DFT results

formula & symmetry & system & theory & result \\
\hline
KGd(CO3)2 & Pmc21 & (001) surface & DFT (r2SCAN) & surface formation energy 0.50 J/m^2 \\
tetragonal Ag3GeTe4 & I-42m & - & r2SCAN+rVV10 & heat of formation -0.04 eV atom⁻¹ \\
tetragonal Bi2PtO4 & P4/ncc & - & r2SCAN+rVV10 & total magnetic moment per atom 0.00 μB per atom \\
tetragonal Li16O7(O2) & I4/mmm & (112)-oriented surface & DFT (r2SCAN) & surface formation energy 0.62 J/m^2 \\
La4Ti3O12 & P-1 & ion: Cu, by: interstitial, directions: 1 & a search for hops corrected in HSE06 (with a learned potential, which alone relaxed some or all structures) & HSE06 migration barrier of interstitial Cu along the lowest-energy path 2.59 eV \\
monoclinic Si2O3Se & Cm & - & r2SCAN+rVV10 & density ρ 2.82 g/cc; energy above the lowest-energy combination of other phases 123 meV/atom; cohesive energy of the solid 5.77 eV atom⁻¹ \\
tetragonal BaLaZnFeO5 & P4mm & ion: H, by: interstitial, directions: 1 & HSE06 (on a learned potential's structures, which DFT didn't relax again where its forces were small, with any size correction from that potential's own relaxations, and in HSE06's lattice) & HSE06 migration barrier of interstitial H along the lowest-energy path 0.19 eV \\
tetragonal Co8Ir & I4/mmm & - & DFT (r2SCAN) & calculated energy band gap 0.00 eV \\